First-principles data

Within DFT (PBEsol), Y₆CSe₃S₂ (C2/m, no. 12) is found to have a N(E) within ~0.4 eV of EF of 0.344 states/eV per atom. A (001) film of VSiO₃ (about 10 Å thick, orientation given in the ordered crystal's axes, with selenium in place of the outermost oxygen) was studied in DFT (PBEsol), where its magnetization M equals 0.50 μB/atom. Within DFT (PBEsol), the (100) facet of ZrNiP₂ (P4/nmm, no. 129) (t_film = 5.4 Å) is found to have a N(E) within ~0.2 eV of EF of 0.656 states/eV per atom. Within N12-SX, a sheet of Zr₃Hf₂Se₁₀ (C2/m, no. 12) (1-layer) is found to have an electron affinity (EA) of 4.75 eV. Within SevenNet-l3i5 (machine-learned potential), KCsAs₂F₈ (C2, no. 5) is found to have a volume per atom of 20.4 Å^3/atom. P on the Se site (site 3 of 3) in Mo₃TiS₅Se₃ (P3m1, no. 156) (1 in every 9 substituted) was studied in r2SCAN+D3(BJ), where its a-axis lattice constant equals 3.257 Å, its lattice constant c equals 24.73 Å, its mean dopant-site bond length (CN = 3) equals 2.411 Å and its volume change per atom equals -0.883 %. A neutral Ir vacancy (13-fold site) in CrIr2 (P-62m) (27-atom cell, Cr-rich) was studied in r2SCAN meta-GGA, where its energy of formation equals 2.44 eV. NiCoFe₂ (Pmmm, no. 47) was studied in MACE-MPA-0 (machine-learned potential), where its enthalpy of formation equals 0.00 eV atom⁻¹. Bi₂Pb₂RbCs (Imm2, no. 44) was studied in DFT (PBEsol), where its B0 equals 12 GPa. The (110) facet of MnMoNbTa (F4̄3m, no. 216) (t_film = 6.6 Å) was studied in r2SCAN meta-GGA, where its avg. NN distance rNN equals 2.684 Å, its slab thickness between the outermost nuclei equals 4.449 Å and its minimum atomic pair distance r_min equals 2.653 Å. A neutral Zn vacancy defect (next to 4 Sc and 4 Zn) in Zn₂AgSc (F4̄3m, no. 216) (32 atoms/cell) was studied in vdW-DF3-opt1, where its N(E) within ~0.4 eV of EF equals 0.485 states/eV per atom. The (101̄1) facet of Mo₃Ti₄ (R3̄m, no. 166) (t_film = 11.3 Å) was studied in r2SCAN+SOC, where its electron work function equals 3.20 eV. Ga on the Cu site in stannite-type HgCu₂SiTe₄ (1 in every 8 substituted) was studied in MACE-MPA-0 (machine-learned potential), where its substitution energy equals 0.40 eV. Within r2SCAN meta-GGA, the (110) facet of Pd₃Se (Cmcm, no. 63) (t_film = 9.1 Å) is found to have an avg. NN distance rNN of 2.386 Å, a slab thickness between the outermost nuclei of 8.288 Å and a minimum atomic pair distance r_min of 2.362 Å. Within DFT-LDA, the (100) surface of BaFeCoP2 (I-4m2) (7.4 Å film) (remark: doubtful: it includes the strain energy of another functional's geometry) is found to have a γ_surf of 1.77 J m-2. PdMnYSi₂ (I4̄m2, no. 119) was studied in optPBE-vdW (remark: doubtful: it includes the strain energy of another functional's geometry), where its enthalpy of formation equals -0.69 eV atom⁻¹.